Computed values

We ran harmonic transition-state theory on RPBE//rev-vdW-DF2 on the elementary step Ir(acac)(CO)2* → Ir(CH3C(O)CC(CH3)O)(CO)2* + H* on C2H5-precovered Ir(111) (5.0 C2H5/nm²) (1.61 nm² cell, acac: acetylacetonate) (remark: the barrier may be too low, as DFT didn't follow the whole path; DFT didn't follow the whole path; may be too fast, as any rise to the separated fragments isn't counted; the reactant is unbound in this method, so this means little) and found that its log10 of the rate constant of the forward reaction in s⁻¹ at 200 °C is -4.0, its log10 of the rate constant of the forward reaction in s⁻¹ at 300 °C is -0.8 and its log10 of the rate constant of the forward reaction in s⁻¹ at 400 °C is 1.5.

When the dissociation step *Ru(CO)4 → *Ru(CO)3 + *CO on O/Ru(0001) with 7.9 O atoms per nm² already on the surface (1.02 nm² cell) is calculated with harmonic transition-state theory on optB88-vdW//rev-vdW-DF2 (remark: the same calculation in rev-vdW-DF2 missed its lab check on clean surfaces' barriers; a ligand is bound by another atom than usual), the log10 of the rate constant of the forward reaction in s⁻¹ at 200 °C is 11.2, the log10 of the rate constant of the forward reaction in s⁻¹ at 300 °C is 11.5 and the log10 of the rate constant of the forward reaction in s⁻¹ at 400 °C is 11.7.

When NH3(a) → NH2(a) + H(a) on the Rh(211) surface with a preadsorbed chlorine density of 5.6 atoms/nm² (1.07 nm² cell) is calculated with harmonic transition-state theory on r2SCAN+rVV10//rev-vdW-DF2 (remark: the same calculation in rev-vdW-DF2 missed its lab check on clean surfaces' barriers; the barrier may be too high, as the path starts above the reactants' lowest state; the layer rearranges into a higher form than its reference, and a lower one may exist; the slab's lower magnetic state isn't used), the log10 of the rate constant of the forward reaction in s⁻¹ at 200 °C is -2.9, the log10 of the rate constant of the forward reaction in s⁻¹ at 300 °C is -0.1, the log10 of the rate constant of the forward reaction in s⁻¹ at 400 °C is 1.8 and the base-10 logarithm of the per-site reverse rate constant in s⁻¹ at 300 °C and unit coverages is 4.1.

We ran harmonic transition-state theory on optB88-vdW//rev-vdW-DF2 on the reaction HCOOH* → CHOH* + O* on Mo(321) precovered with 3.0 (CH3)3CN per nm² (1.67 nm² cell) (remark: the same calculation in rev-vdW-DF2 missed its lab check on clean surfaces' barriers; the layer rearranges into a lower form than its reference; the layer has a lower arrangement that the search missed; counts from the reactant's rearranged layer; the search may have missed a lower arrangement of the layer) and found that its log10 of the rate constant of the forward reaction in s⁻¹ at 200 °C is 9.6, its log10 of the rate constant of the forward reaction in s⁻¹ at 300 °C is 10.3, its log10 of the rate constant of the forward reaction in s⁻¹ at 400 °C is 10.7 and its base-10 logarithm of the per-site reverse rate constant in s⁻¹ at 300 °C and unit coverages is -0.7.